Within HSE03, a sheet of MgO is found to have a VBM depth below vacuum of 5.8 eV. Pd3NiGe2Si2 (space group #6) was studied in MACE-MPA-0 (machine-learned potential), where its cell volume per atom equals 15 A^3/atom.